Calculated properties

When the reaction RhCp(CO)2* → Rh(CO)2* + (Cp)* on Rh(211) precovered with 7.9 NH per nm² (supercell area of 1.78 nm²) is calculated with rev-vdW-DF2 (remark: this method missed its lab check on clean surfaces' barriers), the energy of the transition state relative to the gas-phase reactant is -1.94 eV.

We ran r2SCAN+rVV10//rev-vdW-DF2 on the decomposition of surface-bound Si<sub>2</sub>H<sub>6</sub> to surface-bound SiH<sub>3</sub>SiH<sub>2</sub> and H on Ru(0001) with 11.8 coadsorbed F atoms per nm² (supercell area of 1.02 nm²) (remark: the same calculation in rev-vdW-DF2 missed its lab check on clean surfaces' barriers; the barrier may be too high, as the path starts above the reactants' lowest state; any barrier to entering the layer is left out; an earlier saddle may be higher) and found that its energy of the transition state relative to the gas-phase reactant is -0.96 eV.

We ran r2SCAN+rVV10//rev-vdW-DF2 on the dissociation of adsorbed MoBr<sub>4</sub> into adsorbed MoBr<sub>3</sub> and Br on C<sub>2</sub>H<sub>5</sub>-precovered Mo(110) (3.6 C<sub>2</sub>H<sub>5</sub> per nm²) (supercell area of 1.12 nm²) (remark: the same calculation in rev-vdW-DF2 missed its lab check on clean surfaces' barriers; the saddle has no imaginary mode on a rigid slab; an earlier saddle may be higher; further bonds break past the saddle) and found that its energy of the transition state relative to the gas-phase reactant is -4.77 eV.

We ran rev-vdW-DF2 on the decomposition of surface-bound N<sub>2</sub>H<sub>4</sub> to surface-bound NH<sub>2</sub>NH and H on Ir(211) with 12.8 coadsorbed F atoms per nm² (supercell area of 1.09 nm²) (remark: this method missed its lab check on clean surfaces' barriers; any barrier to entering the layer is left out) and found that its energy of the transition state relative to the gas-phase reactant is -1.91 eV.